Calculated properties

Q: What does DFT (PBEsol) give for Al2CdSO3 in R-3m?
A: The energy of mixing from CdAl2O4 and CdAl2S4 in the Fd-3m structure is 163.0 meV/atom.